Sr2GaTiO6 (Fm-3m) by r2SCAN -> L* value 33, CIELAB a* -2, b* -10, CIELAB chroma C* 11
Gd4ZrO4Se4 (C2/m, No. 12) by r2SCAN -> energy above the hull (EAH) 19 meV/atom, cohesive energy E_c 6.28 eV per atom, ρ_calc 6.89 g/cc